Calculated properties

formula	symmetry	theory	a-axis lattice constant [Å]	length of lattice vector b [Å]	cell parameter along the c axis [Å]	ρ_calc [g/cm³]	average distance from each atom to its closest neighbor [Å]	angle between the a and c axes of the conventional cell [degrees]
Hf2Ta3C5	C2/m, #12	DFT (PBE)	10.14	4.551	7.168	13.61	2.251	134.9